Computed values

Formula	Case	Method	Remark	Result
amorphous Ga-Zn oxide (Ga:Zn = 1:1)	O atom (bonded to 1 Ga and 3 Zn; 3.88 Å from the defect) at interstitial H (charge -1; as H on metal; nearest metals Zn at 1.7 Å, Zn at 1.7 Å, Ga at 2.6 Å, Ga at 3.0 Å and Zn at 3.4 Å)	LAK on r²SCAN geometries	such values missed their lab check; a learned potential made the glass; the structure isn't a minimum in HSE06; usually not the lowest form at this charge	quadrupole coupling C_Q of ¹⁷O -3.33 MHz
silanol-bearing α-cristobalite SiO2(101) (4.9 single SiOH/nm²)	one impact of a neutral 50 eV Ar atom, normal incidence aimed 0.60 Å from H and 1.31 Å from O, these being 0.1 Å above and 0.3 Å below the top respectively, slab at 0 K	r²SCAN molecular dynamics	not checked against measurements; a longer run might end differently; the slab is thin for this impact; one trajectory, not a mean	relaxed depth of the Ar that stays (below the host's highest atom, negative above it) 3.4 Å; distance from the Ar that stays to the nearest O atom (after relaxing) 2.60 Å; number of the slab's bonds left broken (between the atoms that remain, after relaxing) 1; number of new bonds in the slab (between the atoms that remain, after relaxing) 1